Computed values

GGA-PBEsol run on MnCaF4 [I4/mcm] (remark: doubtful) finished: CBM effective mass = 0.99 m_e
GGA-PBEsol run on BeZnSnGeP4 [I-4], +1.5% shear strain between [001] and [110] finished: computed energy gap = 0.9 eV
GGA-PBE run on ordered PbS0.5Se0.5 [R3m] finished: directionally averaged hole effective mass (harmonic mean) = 0.602 m_e
GGA-PBEsol run on ordered W0.5Mo0.5O3 [Cmm2] finished: volume per atom = 14 Å³/atom
r²SCAN run on AlPr3C [Pm-3m] (remark: doubtful: the cells may be in different spin or electronic states, so their differences needn't come from the stated change) finished: total magnetic moment per atom = 1.3 μB/atom
LDA run on Ge2Si [I4/mmm] (remark: doubtful: it includes the strain energy of another functional's geometry) finished: ΔE (vs. P3m1 phase) = 364.9 meV atom⁻¹
PBE+D3(BJ) run on GeSi2O6 [C222] finished: computed smallest direct gap = 4.484 eV
GGA-PBEsol run on zinc blende ZnTe finished: computed energy gap = 1.2 eV; vs experiment: band gap 2.25 eV (zinc blende)